Calculated properties

PBEsol at r²SCAN's lattice predicts that a vacancy of Hf next to interstitial H in monoclinic HfO2 (P21/c) (charge -1, at a 3-fold site of O, C1 symmetry, local vibrational mode: the highest of 3, mainly a stretch of O-H) (remark: the structure may be metastable in r2SCAN; the structure changed as it relaxed) has a ν_harm of 3474 cm^-1.

DFT-PBEsol predicts that the band of the antisymmetric N-H stretch of hydrogen-bonded NH2 bonded to Si (one mode per cell) at the reacting site after the step N-H* + Hf(MeCp)2Me(OMe) → N-Hf(MeCp)2(OMe)* + CH4 on β-Si3N4(0001) surface terminated with 6.0 NH2 and 6.0 NH per nm² (in-plane cell area of 1.5 nm²) (remark: such values missed their lab check in r2SCAN+rVV10; the product may have lower forms) has a ν̃_harm of 3507 cm^-1.

DFT-PBEsol predicts that the band of the symmetric C-H stretch of CH2 bonded to C and N (mixed with the symmetric C-H stretch of CH3 bonded to N; 2 modes per cell) at the reacting site before the step O-H* + O-Hf(NEtMe)3* → (O)2Hf(NEtMe)2* + HNEtMe (earlier: Hf(NEtMe)4 binds at O-H and loses NEtMe as HNEtMe) on amorphous SiO2 slab bearing 4.1 OH per square nanometer of surface (in-plane cell area of 1.5 nm²) (remark: such values missed their lab check in r2SCAN+rVV10; one small patch, and a learned potential made the glass) has an intensity-weighted average harmonic wavenumber of 2866 cm^-1.

rev-vdW-DF2 predicts that the band of the antisymmetric deformation of CH3 bonded to N (the higher in wavenumber of 2 such; 3 modes per cell) at the reacting site after the step O-H* + Hf(NEtMe)4 → O-Hf(NEtMe)3* + HNEtMe on Si(100)-(2×1) with coadsorbed OH and H (one pair per dimer, all OH along one edge of the dimer row) (in-plane cell area of 1.2 nm²) (remark: the product may have lower forms) has an intensity-weighted average harmonic wavenumber of 1457 cm^-1.

RPBE at r²SCAN's lattice gives interstitial N next to interstitial N in 4H-SiC (P63mc) (4H polytype, charge 0, C1 symmetry, local vibrational mode: the highest of 5 found about its light atoms, shared by the defect's N and N) a ν_harm of 1305 cm^-1.